Calculated properties

Ca in solid solution in columbium [Im-3m] was studied in optB86b-vdW on r2SCAN geometries (remark: the same calculation in r2SCAN missed its lab check on differences between solutes), where its equilibrium activation enthalpy of vacancy-assisted diffusion, with its most stable site as the zero of energy equals 2.76 eV.